Calculated properties

[PBEsol+D3] Al3 As2 Ga1 P2 (space group Amm2, orthorhombic): bulk modulus B = 82 GPa
[r2SCAN+D3(BJ)-ATM+SOC] Ba1 Sr15 (space group P4/mmm, tetragonal), neutral Sr vacancy (site 5 of 7), 32-atom cell: electronic density of states near the Fermi level (within about 0.4 eV) = 1.289 states/eV per atom
[DFT (LDA)] InGa3S4 (space group R3m), Sn substituting for Ga (site 1 of 3), 1 in 12 (remark: doubtful): net magnetic moment of the simulation cell (spin only) = 0.399 Bohr magnetons, largest atomic spin magnetic moment = 0.050 Bohr magnetons
[DFT-HSE06] Au1 Ba1 Ge1 In2(100) surface (space group I4mm, tetragonal), 4.7 Å film: vacuum work function = 3.6 eV
[DFT-PBEsol] Fe1 Ni4 Pt4 (space group I4/mmm, tetragonal): aggregate shear-wave velocity V_S = 2.591 km s⁻¹, Debye temperature from elastic constants = 370.1 K
[DFT-PBEsol] VMn2Zn (space group P4/mmm), (110) surface, 4.1 Å film (remark: doubtful): magnetic moment = 0.9 μB/atom
[DFT-r2SCAN] Ca2 Ga6 Zn1(110) surface (space group C2/m, monoclinic), 5.0 Å film: γ_surf = 0.7 J m⁻²
[BEEF-vdW] Mn3 Te8 V1, Ga on the Mn site in a sheet, 1 in 9 (remark: doubtful: it includes the strain energy of another functional's geometry): energy of substitution = 0.6 eV
[TM] Mo1 P4 Ta1 W2 (space group P-6m2, hexagonal), Cl on the P site (next to 3 Ta and 3 W), 1 in 16: electronic density of states near the Fermi level (within about 0.4 eV) = 0.465 states/eV per atom
[r2SCAN+SOC] CeRuSi3 (space group I4mm), (100) surface, 4.1 Å film (remark: doubtful: it includes the strain energy of another functional's geometry): γ_surf = 1.5 J m⁻²
[DFT-PBEsol] B2S2O9, neutral O vacancy (site 5 of 5) in a sheet, 52-atom cell, from the pure elements: E_f = 1.9 eV
[HSE06+D3(BJ)] Ge1 S4 Se6 Sn4 (space group P3m1, trigonal), neutral S vacancy (site 1 of 4), 45-atom cell, from the pure elements (remark: doubtful: it includes the strain energy of another functional's geometry): E_f = -0.4 eV
[DFT-r2SCAN] C15 NbCo2 (space group Fd-3m, cubic), Pb on the Nb site, 1 in 8: unit-cell parameter a = 6.705 Å, mean dopant–neighbour distance over the 16 closest atoms = 2.867 Å, relative variation of the volume per atom = 1.374 %
[DFT-PBEsol] Cr1 P1 Pd1(10-10) surface (space group P-62m, hexagonal), 10.9 Å film: electronic density of states near the Fermi level (within about 0.2 eV) = 0.439 states/eV per atom, spin polarization ratio near the Fermi energy = 52.81 %, largest atomic spin magnetic moment = 3.172 Bohr magnetons
[DFT-PBEsol] Cu2 Ni1 Pt1 (space group I-4m2, tetragonal), neutral Cu vacancy (site 1 of 2), 32-atom cell, from the pure elements: E_f = 1.5 eV
[r2SCAN+rVV10] Ca1 Cr1 F5 (space group C2/c, monoclinic), Y on the Ca site, 1 in 4: net magnetic moment of the simulation cell (spin only) = 13 Bohr magnetons, largest atomic spin magnetic moment = 2.634 Bohr magnetons
[DFT-PBEsol] Al1 As1 C2 Mn4 (space group P-6m2, hexagonal): calculated E_g = 0.0 eV
[DFT-PBEsol] Mo1 Nb8 V2(100) surface (space group C2/m, monoclinic), 7.5 Å film: vacuum work function = 4.1 eV
[N12] Ca1 Pt5 Y4, (101)-oriented film, about 10 Å thick ({510} on the underlying cubic axes), with Ni for the outermost Pt: electronic density of states near the Fermi level (within about 0.2 eV) = 0.610 states/eV per atom
[DFT-r2SCAN] MgIn2P2 (space group P63/mmc): V/N = 23 Å³/atom
[r2SCAN+D3(BJ)-ATM] Ba3 Ca1 O9 Ru2 (space group P63/mmc, hexagonal), neutral O vacancy (next to 2 Ru), 30-atom cell, from the pure elements (remark: not the ground state; doubtful: the cells may be in different spin or electronic states, so their differences needn't come from the stated change): E_f = 3.4 eV
[N12] KTe (dipotassium ditelluride) (space group P63/mmc, hexagonal), (11-20) face, 8.3 Å film: electron affinity = 2.7 eV
[GAM] ZnGeO3 (zinc metagermanate) (space group Pnma, orthorhombic), Ru on the Ge site, 1 in 8: net magnetic moment of the simulation cell (spin only) = 1.999 Bohr magnetons, largest atomic spin magnetic moment = 1.468 Bohr magnetons
[DFT-r2SCAN] Ga3 Pt3 Sc1(10-11) surface (space group R-3, rhombohedral), 11.0 Å film: vacuum work function = 4.4 eV
[DFT-r2SCAN] La1 Mg2 Pt2 (space group I4/mmm, tetragonal), Co on the Pt site, 1 in 10: unit-cell parameter a = 4.125 Å, c lattice constant = 12.32 Å, mean dopant–neighbour distance over the 5 closest atoms = 2.677 Å, relative variation of the volume per atom = -0.788 %
[r2SCAN+rVV10] In7 Te10 (space group R32, rhombohedral), Al on the Te site (site 3 of 5), 1 in 20: calculated widest band gap in the vicinity of the Fermi level = 0.731 eV, calculated HOMO-LUMO gap = 0.731 eV
[DFT-r2SCAN] cubic Rb3Bi(110) surface, 9.5 Å film: γ_surf = 0.3 J m⁻²
[DFT-r2SCAN] Be2 Hg5 Te7 (space group Cm, monoclinic), neutral Hg vacancy (site 4 of 5), 42-atom cell: mean outward displacement of first-shell atoms from the defect site = -0.341 Å, maximum change in position of a host atom = 0.360 Å
[TM] PdCd, (110) film, about 11 Å thick, with Ag for the outermost Cd (remark: doubtful): electronic density of states near the Fermi level (within about 0.2 eV) = 0.323 states/eV per atom
[mBEEF] Ga3 In3 S1 Se5 (space group Cm, monoclinic), isolated sheet, 1 layer (remark: doubtful: it includes the strain energy of another functional's geometry): heat of formation = -0.6 eV per atom
[DFT-PBEsol] NpCl3 (space group P63/m), (0001) surface, 10.5 Å film: electron affinity = 4.2 eV
[PET-OMat-S (machine-learned potential)] Fe3 Ge1 (space group Pm-3m, cubic), Co on the Fe site, 1 in 24: energy of substitution = 0.1 eV